Simulation summary

- SnGe5 (Pmm2), Sb substituting for Ge (site 4 of 7), 1 in 20: HSE06 hybrid DFT (remark: doubtful: it includes the strain energy of another functional's geometry) substitution energy 0.81 eV